Simulation summary

LaPd₄Se₂ [P4₂/mnm], chlorine dopant on a selenium site (Cl_Se), 1 in 8; HSE06; density of electronic states g(E) within roughly 0.4 eV on either side of the Fermi level: 0.260 states/eV per atom